First-principles data

Calculations on Zr4Cr4Si7 (No. 139) with r²SCAN yield a maximum local spin magnetic moment μ_spin within a sphere of 2.01 μ_B and an energy of the lowest competing magnetic order relative to the lowest altermagnetic order of -55 meV per magnetic atom.
With r²SCAN, we obtain for TaVWMo3 (No. 11) a spectral extent of optical hyperbolicity of 0.00 eV and an average interband ε₂ between 800 and 2500 nm of 39.
With r²SCAN, we obtain for BaLa3Ru (No. 12) a Drude plasma energy ħΩ_p of 2.28 eV, a v_F,rms of 2.63 ×10⁵ m/s, a ρ_0 × λ of 26.8 ×10⁻¹⁶ Ω m², an ω_p,min of 1.94 eV, an ω_p,max of 2.59 eV and a product of resistivity and electron mean free path along the most favourable axis of 21.5 ×10⁻¹⁶ Ω m².
Calculations on CuMn2(PO4)2 (No. 2) with r2SCAN+U yield a linear pressure coefficient of E_g of -10.3 meV/GPa, a calculated band-gap deformation potential dE_g/d ln V of 0.85 eV, a calculated hydrostatic deformation potential of the lowest direct gap (dE/d ln V) of 1.19 eV, a volume scaling exponent of the magnetic moment of 0.05 and a bulk modulus of elasticity of 82.3 GPa.
Calculations on MgIn2Sn (No. 99) with r²SCAN yield a spectral extent of optical hyperbolicity of 0.00 eV and an average interband ε₂ between 800 and 2500 nm of 79.
Calculations on ThReBr (No. 164) with r2SCAN+rVV10 yield an optical reflectivity R at 450 nm of 31 %, an optical reflectivity R at 550 nm of 38 %, an optical reflectivity R at 633 nm of 37 % and an optical reflectivity R at 650 nm of 37 %.
With r²SCAN, we obtain for Na2NdDyS4 (No. 10) an average volume per atom of 23.5 A^3/atom.
With r²SCAN, we obtain for wurtzite-derived Mg2PN3 an occupation n_3p per P atom of 1.3, a VBM-referenced center of mass of the occupied P 3p partial DOS of -6.03 eV, an occupation n_2p per N atom of 4.7 and a VBM-referenced center of mass of the occupied N 2p partial DOS of -3.10 eV.